4H-SiC [P63mc, hexagonal], vanadium dopant on a silicon site neighboring fluorine at an interstitial site, most favourable atomic arrangement for each defect charge
functional: DFT-r2SCAN
remark: not checked against measurements
relaxation volume at charge -2, Fermi level at the top of the valence band: 14.5 Å^3
relaxation volume in charge state -2 with the Fermi level at the conduction band minimum: 13.8 Å^3
formation energy shift per percent of tensile biaxial (001) strain, q = -2, at EF = EV: -308 meV/%
rate of change of the formation energy with uniaxial-stress tensile strain along [100], q = -2, Fermi energy at the valence band edge, lowest value over orientations: -131 meV/%
maximum strain derivative of the defect formation energy over orientations, uniaxial tension along [100], charge state -2, Fermi level at the VBM: -109 meV/%

As vacancy near the heterointerface of In0.5Ga0.5As grown pseudomorphically on InP(001), 0.8 Å into the In0.5Ga0.5As from interface 1, at a site bonded to 1 Ga + 3 In, Fermi level at the VBM of In0.5Ga0.5As, against grey As
functional: DFT-r2SCAN
remark: one site in one model; not converged with the cell's size; not checked against measurements
defect formation energy in charge state -2: 3.98 eV
defect formation energy in charge state -3: 4.93 eV

corundum (Al2O3), nitrogen–zirconium complex (N_O–Zr_Al), charge -1, spin 1/2, about C1 symmetry, nucleus: O with 3 Al at 1.80 to 1.95 Å and 1 Zr at 2.09 Å, 2.09 Å from the atom with the most spin
functional: DFT-HSE06
¹⁷O HFC principal value Aii (lowest in magnitude): 5.51 MHz
principal component of A(¹⁷O) with the second-largest magnitude: 6.00 MHz
largest-magnitude principal value of the ¹⁷O hyperfine tensor: -13.7 MHz
core spin-polarisation contribution to A_iso(¹⁷O): 3.55 MHz

polar orthorhombic (Pca21) ZrO2 with Ho on 12.5% of the cation sites and compensating vacancies on 3.12% of the O sites, stress-free, one quasi-random Zr28Ho4O62 cell, single domain, axis 1 the long one and 3 along the polarization as counted from fluorite
functional: DFT-r2SCAN
remark: not checked against measurements; a more distorted form of the stress-free polar phase is lower
elastic modulus C11: 330 GPa
elastic modulus C22: 361 GPa
elastic modulus C33: 373 GPa
elastic modulus C23: 130 GPa
elastic modulus C13: 111 GPa
elastic modulus C12: 136 GPa

Bi3 Sb1 Te6 [R-3m, rhombohedral], copper at an interstitial site, ordered structure, atoms exchanged with the bulk elements
functional: rev-vdW-DF2 with HSE06 band edges
remark: a lower state may be missing; not checked against measurements
defect formation energy at mid-gap: 0.52 eV
lowest-formation-energy charge state at midgap: 1 e

a-InGaO (In:Ga = 3:1), In atom (neighbours O at 2.08, 2.09, 2.13, 2.21, 2.21 and 2.64 Å; nearest metal Ga at 3.25 Å; 2.59 Å from the defect) at interstitial H (charge +1; as a hydroxyl; nearest metals Ga at 2.2 Å, In at 2.6 Å, In at 2.6 Å, In at 2.7 Å and In at 2.7 Å)
functional: LAK ΔSCF on r2SCAN geometries
remark: not checked against measurements; a learned potential made the glass; without the cell's charged background, about 0.2 eV higher per unit of positive charge
In 3d binding energy relative to the average for indium in the defect-free film: 0.35 eV

surface reaction N2H4(ads) → 2 NH2(ads) on Ru(0001) with PF3 preadsorbed at a coverage of 2.9 nm⁻², surface cell area 1.02 nm²
functional: r2SCAN+rVV10//rev-vdW-DF2
remark: not checked against measurements
ΔrE for separately adsorbed species: -1.62 eV

amorphous Si3N4 with 4.3 F and 4.3 NH per nm², etch step (*N)SiF3 + Cl(g) → *N• + SiClF3(g) (Cl• breaking the last Si-N back bond, from the Si side; once the site has reacted with 2 HF), site with one Si atom initially bonded to three F (1.57, 1.58, 1.58 Å) and one N (1.67 Å), 1.16 nm² surface cell
functional: r2SCAN+rVV10
remark: this method missed its lab check on barriers; a higher saddle may lie on the way; its edge-sharing tetrahedra may be unusually reactive; one patch of a glass that a learned potential made; one site of one small amorphous model; semilocal DFT tends to lower or remove radicals' barriers; the surface is metastable, as it has a lower form; without the halogen atom's spin-orbit coupling
energy of the TS referenced to the separated reactants: -0.12 eV